Simulation summary

Compound	Space group	Method	Remark	Result
tetragonal Pd1 Pt1 Si1	P4/nmm, No. 129	MACE-MPA-0 (machine-learned potential)	-	polycrystalline shear modulus in the Voigt-Reuss-Hill approximation 27.78 GPa; VRH-averaged elastic modulus E 79.29 GPa; C11 210.0 GPa; C12 163.0 GPa; C13 146.0 GPa; C33 317.8 GPa
rhombohedral Cu2 Pd1 Y4 Zn1	R-3m, No. 166	SevenNet-l3i5 (machine-learned potential)	-	polycrystalline shear modulus in the Voigt-Reuss-Hill approximation 20.81 GPa; VRH-averaged elastic modulus E 56.78 GPa; C11 96.38 GPa; C12 55.81 GPa; C13 55.52 GPa; C33 100.1 GPa
rhombohedral Cu4 Pt3	R3, No. 146	PET-MAD-S 1.6 (machine-learned potential)	-	polycrystalline shear modulus in the Voigt-Reuss-Hill approximation 47.75 GPa; VRH-averaged elastic modulus E 131.3 GPa; C11 257.4 GPa; C12 147.1 GPa; C13 126.3 GPa; C33 263.7 GPa
monoclinic Ca2 In1 La1 S2 Se2	P2/m, No. 10	r²SCAN	-	polycrystalline shear modulus in the Voigt-Reuss-Hill approximation 24.76 GPa; VRH-averaged elastic modulus E 63.53 GPa; energy of mixing ΔE_mix (reference states: Ca2LaInSe4 and Ca2LaInS4, both in space group P2/m) 7.902 meV atom⁻¹; Poisson's ratio from the Hill-averaged bulk and shear moduli 0.283; isotropic aggregate V_P 4.383 km/s; polycrystalline transverse sound velocity 2.412 km/s
monoclinic Ge1 O8 Si2 Zn2	C2/m, No. 12	rigid-ion Morse (force field)	doubtful: it relaxed to a cell whose proportions differ from the given one's by over 8%	polycrystalline shear modulus in the Voigt-Reuss-Hill approximation 86.21 GPa; VRH-averaged elastic modulus E 215.5 GPa; Poisson's ratio from the Hill-averaged bulk and shear moduli 0.250; isotropic aggregate V_P 7.314 km/s; polycrystalline transverse sound velocity 4.225 km/s; elastic Debye temperature θ_D 642.8 K
Hf4Cu11Ni	Cm	PET-OMat-S (machine-learned potential)	-	polycrystalline shear modulus in the Voigt-Reuss-Hill approximation 47.29 GPa; VRH-averaged elastic modulus E 127.3 GPa; highest Γ-point phonon frequency of the simulation cell 218.1 1/cm; energy of mixing ΔE_mix (reference states: HfNi3 and HfCu3, both in space group Pmmn) -1.261 meV atom⁻¹; Poisson's ratio from the Hill-averaged bulk and shear moduli 0.346; isotropic aggregate V_P 4.301 km/s
cubic Ba2 Bi1 O6 Sn1	Fm-3m, No. 225	MACE-MPA-0 (machine-learned potential)	-	polycrystalline shear modulus in the Voigt-Reuss-Hill approximation 66.50 GPa; VRH-averaged elastic modulus E 166.9 GPa; C11 222.9 GPa; C12 58.51 GPa; C44 57.68 GPa; Poisson's ratio from the Hill-averaged bulk and shear moduli 0.255
tetragonal As1 Ba1 Mn2 P1	I4mm, No. 107	MACE-MPA-0 (machine-learned potential)	-	polycrystalline shear modulus in the Voigt-Reuss-Hill approximation 45.57 GPa; VRH-averaged elastic modulus E 114.9 GPa; C11 131.7 GPa; C12 48.57 GPa; C13 58.58 GPa; C33 125.2 GPa
CsTiSe2	C2/c	GGA-PBEsol	-	polycrystalline shear modulus in the Voigt-Reuss-Hill approximation 7.17 GPa; VRH-averaged elastic modulus E 18.56 GPa; highest Γ-point phonon frequency of the simulation cell 364.4 1/cm; maximum spin magnetic moment on a single atom 0.792 μB; Poisson's ratio from the Hill-averaged bulk and shear moduli 0.294; isotropic aggregate V_P 2.436 km/s
orthorhombic Cd2 Pb1 Rb4 Sn1	Amm2, No. 38	GGA-PBEsol	-	polycrystalline shear modulus in the Voigt-Reuss-Hill approximation 6.89 GPa; VRH-averaged elastic modulus E 17.62 GPa; highest Γ-point phonon frequency of the simulation cell 176.6 1/cm; Poisson's ratio from the Hill-averaged bulk and shear moduli 0.279; isotropic aggregate V_P 2.217 km/s; polycrystalline transverse sound velocity 1.228 km/s
orthorhombic Al2 B1 In1 P4	Amm2, No. 38	GGA-PBEsol	-	polycrystalline shear modulus in the Voigt-Reuss-Hill approximation 47.90 GPa; VRH-averaged elastic modulus E 121.2 GPa; Poisson's ratio from the Hill-averaged bulk and shear moduli 0.265; Vickers hardness (empirical model) 7.232 GPa; isotropic aggregate V_P 6.757 km/s; polycrystalline transverse sound velocity 3.821 km/s
tetragonal Si1 Ti8	I4/mmm, No. 139	PET-OMat-S (machine-learned potential)	-	polycrystalline shear modulus in the Voigt-Reuss-Hill approximation 35.16 GPa; VRH-averaged elastic modulus E 95.68 GPa; C11 167.6 GPa; C12 84.35 GPa; C13 90.92 GPa; C33 161.2 GPa
L10 TaIr	-	PET-OMat-S (machine-learned potential)	-	polycrystalline shear modulus in the Voigt-Reuss-Hill approximation 99.83 GPa; VRH-averaged elastic modulus E 265.6 GPa; C11 408.1 GPa; C12 171.7 GPa; C13 187.6 GPa; C33 441.2 GPa
hexagonal Co5 Mo1	P-62m, No. 189	MACE-MPA-0 (machine-learned potential)	-	polycrystalline shear modulus in the Voigt-Reuss-Hill approximation 97.39 GPa; VRH-averaged elastic modulus E 253.4 GPa; C11 352.1 GPa; C12 163.1 GPa; C13 120.7 GPa; C33 395.6 GPa
tetragonal Ag1 Cu1 Ge1 Te4 Zn1	I-4, No. 82	PET-OMAD-S (machine-learned potential)	-	polycrystalline shear modulus in the Voigt-Reuss-Hill approximation 17.79 GPa; VRH-averaged elastic modulus E 47.73 GPa; C11 65.61 GPa; C12 41.95 GPa; C13 42.77 GPa; C33 64.77 GPa
tetragonal Co1 Fe1 Ir1 Ti3	I4/mmm, No. 139	PET-OMat-S (machine-learned potential)	-	polycrystalline shear modulus in the Voigt-Reuss-Hill approximation 66.50 GPa; VRH-averaged elastic modulus E 177.4 GPa; highest Γ-point phonon frequency of the simulation cell 293.8 1/cm; energy of mixing ΔE_mix (reference states: Ti3FeIr2 and Ti3FeCo2, both in space group P4/mmm) -19.65 meV atom⁻¹; Poisson's ratio from the Hill-averaged bulk and shear moduli 0.334; isotropic aggregate V_P 5.451 km/s